Calculated properties

## gaseous InMe2(Me-amd), name: (N,N'-dimethylacetamidinato)dimethylindium
r2SCAN-D4//ωB97X-D3(BJ) results
remark: not checked against measurements; the ion is at best metastable
adiabatic electron affinity (AEA) for forming the rearranged anion: -0.26 eV
vertical detachment energy of the isomerized anion: 1.79 eV

## C [Fd3̄m], substitutional beryllium (Be_C), charge -2
DFT (PBEsol) results
remark: from a small supercell, whose images affect the defect strongly
radial distance R of the 4 nearest C atoms from Be: 1.64 Å
harmonic beryllium–carbon stretch constant for the 4 closest carbon atoms: 15.4 eV/Å²

## OH⁻ formation from ZrO(OH) by gas-phase DEA with loss of neutral ZrO
r2SCAN-D4//ωB97X-D3(BJ) results
remark: not checked against measurements; a ground state's spin is unsure
thermochemical threshold Eth(0 K): 3.55 eV

## uncovered (111) face of iridium, C atom (bonded to H and 2 C, and to Ir of the surface; one of 2 alike) of intact adsorbed Pt(MeCp)Me3, coverage 0.98 per nm²
RPBE ΔSCF on r2SCAN+rVV10 geometries results
remark: its lab check passed, but had no case like this
C 1s core-level binding energy (CLBE, Fermi-level reference, aligned to one measured peak): 283.96 eV

## monoclinic HfO₂ [P2₁/c], molybdenum at an interstitial site (Moᵢ), net spin 1 μB at charge -1 and 0 μB at charge -2
HSE06 hybrid DFT results
remark: such values missed their lab check
Franck–Condon relaxation energy in charge state -1 after a vertical transition from charge state -2: 0.92 eV
HR factor, q = -1, starting at the q = -2 geometry: 37
effective phonon energy ħΩ in charge state -1, along the -1/-2 configuration coordinate: 19 meV
Franck–Condon relaxation energy in charge state -2 after a vertical transition from charge state -1: 0.82 eV
HR factor, q = -2, starting at the q = -1 geometry: 33
effective phonon energy ħΩ in charge state -2, along the -1/-2 configuration coordinate: 18 meV

## the (130) twin boundary in C54 TiSi2, with a the shortest axis and c the longest
r2SCAN meta-GGA results
remark: not checked against measurements
work of separation into two free surfaces: 3.02 J m⁻²

## one Bi atom on free-standing monolayer h-BN with a six-atom hole (one ring) whose 6 rim atoms each carry one H, at the transition state for passing through
r2SCAN+rVV10 results
energy cost of deforming the sheet: 3.10 eV

## amorphous AlN, reaction Al-N + HF → Al-F + H-N of one molecule with one Al-N bond, at one 1.9 Å bond picked as typical, with the attacked Al bonded to 4 N, and the leaving N to 4 Al at angles of 112°, 116° and 121° to the bond
PBE0-D3(BJ) on r2SCAN+rVV10 geometries results
remark: a learned potential made the glass
calculated Eg (Γ point, unreacted cell without the molecule): 4.45 eV

## W_2 on single-layer MoSe₂, lowest form found, unreacted with the surface
r2SCAN+rVV10 results
remark: this method missed its lab check; rests on an intact structure that is metastable against reacting with the surface
Eb/n relative to isolated adatoms (positive = attractive): 1.27 eV
adatom detachment energy (one atom, final state an isolated adatom): 2.54 eV
excess energy per atom relative to the bulk metal: 5.51 eV
cluster binding energy per atom with respect to atoms in vacuum (> 0 if bound): 2.85 eV

## the gas-phase ligand exchange ZnCl2 + SiH2Cl2 → ZnHCl + SiHCl3
ωB97M-V//ωB97X-D3(BJ) results
ratio of the Eckart tunneling-corrected to the uncorrected rate constant for the highest TS at 100 °C: 1
ratio of the Eckart tunneling-corrected to the uncorrected rate constant for the highest TS at 200 °C: 1
ratio of the Eckart tunneling-corrected to the uncorrected rate constant for the highest TS at 300 °C: 1
ratio of the Eckart tunneling-corrected to the uncorrected rate constant for the highest TS at 400 °C: 1

## SiHBr₃(ads) → SiHBr₂(ads) + Br(ads) on Si-terminated NbSi₂(101̄2)
harmonic transition-state theory on rev-vdW-DF2 results
remark: this method missed its lab check on barriers; a lower path, on which other bonds change too, may exist; further bonds break past the saddle
log10 of the forward rate coefficient in s⁻¹ at 200 °C: 9.9
log10 of the forward rate coefficient in s⁻¹ at 300 °C: 10.3
log10 of the forward rate coefficient in s⁻¹ at 400 °C: 10.6
common logarithm of the rate constant of the back reaction in s⁻¹ per site, at 300 °C and unit coverages: -1.2
log₁₀ of the surface reaction probability per collision from the gas phase at 300 °C: -2.5

## Ni3Al [Pm-3m], F trapped at a vacancy of Ni
r2SCAN+rVV10 on rescaled r2SCAN geometries results
remark: not checked against measurements; run without spin, though r2SCAN would give the crystal moments
log₁₀ cv for 50% F trapping at 100 °C (cv in vacancies per host atom): -35.4
log₁₀ cv for 50% F trapping at 400 °C (cv in vacancies per host atom): -20.3
log₁₀ cv for 50% F trapping at 800 °C (cv in vacancies per host atom): -13.3